Computed values

Compound & Symmetry & Functional & Mean atomic volume [Å³ per atom] \\
\hline
Ti3Rh2Zn & P4/mmm & r2SCAN & 14.9 \\